Calculated properties

Within r2SCAN+rVV10, Si(HPO<sub>3</sub>)<sub>2</sub> [P-3] is found to have a hole self-trapping energy of 0.62 eV and a depth of the self-trapped hole's level of 2.01 eV.
costibite CoSbS (110) [Pmn2<sub>1</sub>] (spin polarisation off) was studied in r2SCAN+rVV10, where its work function equals 4.78 eV.